Simulation summary

* Au2K2ICl3 in Cm, No. 8: HSE06 hybrid DFT (remark: doubtful: it includes the strain energy of another functional's geometry) formation energy referenced to the R-3m phases of KAuCl2 and KAuI2 13.79 meV/atom
* Au2K2I3Cl in Cm, No. 8: HSE06 hybrid DFT (remark: doubtful: it includes the strain energy of another functional's geometry) formation energy referenced to the R-3m phases of KAuCl2 and KAuI2 6.454 meV/atom
* AuKICl in Cm, No. 8: MS-B86bl formation energy referenced to the R-3m phases of KAuCl2 and KAuI2 6.477 meV/atom